DFT results

DFT-PBE run on ZnCdCu2F8 (I422) (remark: doubtful) finished: electron effective mass m* = 3.08 m₀
DFT-PBE run on Ca2CrWO8 (I-4m2) finished: electron effective mass m* = 2.33 m₀
DFT-PBEsol run on Li4Ta3NbO12 (R3) (remark: doubtful) finished: electron effective mass m* = 1.12 m₀
GLLB-SC run on Mg3CdH6F2 (Amm2) finished: electron effective mass m* = 0.63 m₀
rev-vdW-DF2 run on antimony sulfide (Sb2S3) (P-3m1), sheet, 2L finished: electron effective mass m* = 0.15 m₀
r²SCAN+D3(BJ) run on indium monotelluride (InTe) (R3m) finished: electron effective mass m* = 0.24 m₀; vs experiment: InTe (tetragonal, I4/mcm): electron mass 0.09 m_e
DFT (LDA) run on WMoS3Se (Pm) (remark: doubtful) finished: electron effective mass m* = 0.56 m₀
WC run on ScInAl2Zn2O8 (Pm) finished: electron effective mass m* = 0.31 m₀
DFT-PBE run on In2Ga3AlAsP5 (P1) finished: electron effective mass m* = 0.09 m₀
DFT (LDA) run on Sn2SSe (Amm2), sheet, 2L finished: electron effective mass m* = 0.11 m₀
DFT-PBEsol run on La2OSeS (Pmn21) finished: electron effective mass m* = 0.64 m₀
DFT (LDA) run on yttrium(III) chloride (YCl3) (C2/m), sheet, 1-layer finished: electron effective mass m* = 1.64 m₀
r²SCAN+rVV10 run on WSSe (Imm2), sheet, 2 layers (remark: doubtful) finished: electron effective mass m* = 0.62 m₀
DFT (LDA) run on Ge2BiSb3Te8 (Pm) (remark: doubtful: the gap is so narrow that the bands may be inverted) finished: electron effective mass m* = 0.12 m₀
DFT (LDA) run on yttrium tantalate (YTaO4) (P21) finished: electron effective mass m* = 1.35 m₀
DFT (LDA) run on bismuth(III) telluride (Bi2Te3) (R-3m), sheet, 3L finished: electron effective mass m* = 0.07 m₀
non-SCC DFTB+LJ (tight binding) run on boron nitride (BN) (P-6m2), sheet, 3L finished: electron effective mass m* = 0.54 m₀
WC run on MgCdGa4O8 (R3m) finished: electron effective mass m* = 0.21 m₀
DFT (LDA) run on Sb2Ge3O9 (P63/m), sheet, 2L finished: electron effective mass m* = 1.97 m₀
PBEsol+D3(BJ) run on PbMg2I3Br3 (Pm) (remark: doubtful) finished: electron effective mass m* = 0.86 m₀
PBE+D3(BJ) run on BiSb3Se2Te4 (Cm), sheet, 2 layers finished: electron effective mass m* = 0.09 m₀
DFT (LDA) run on SnZnS2 (R3m), sheet, 4L (remark: doubtful: the gap is so narrow that the bands may be inverted) finished: electron effective mass m* = 0.52 m₀
mBJ run on KAgCu6O4 (R-3m) finished: electron effective mass m* = 1.87 m₀
DFT (r2SCAN) run on YSc2N3 (Immm) (remark: doubtful) finished: electron effective mass m* = 0.23 m₀
PBE+D3(BJ) run on MgSn2O3 (C2/m), sheet, 1 layer finished: electron effective mass m* = 0.87 m₀
DFT-PBE run on HgMgZn2S2Se2 (P1) finished: electron effective mass m* = 0.12 m₀
DFT (LDA) run on Al2ScGaN4 (Cm) finished: electron effective mass m* = 0.52 m₀
DFT (LDA) run on Mo2SSe3 (Cm), sheet, 3L (remark: doubtful) finished: electron effective mass m* = 0.69 m₀
DFT-PBE run on Cs2RbSn3Br9 (P-3m1) finished: electron effective mass m* = 0.13 m₀
GLLB-SC run on MgCd2ZnS4 (P3m1) finished: electron effective mass m* = 0.21 m₀
DFT (LDA) run on Ga3Se2S (Cm), sheet, 1-layer finished: electron effective mass m* = 0.17 m₀
DFT (r2SCAN) run on Cs4SnGeI11Cl (Cm) (remark: doubtful: the gap is so narrow that the bands may be inverted) finished: electron effective mass m* = 0.26 m₀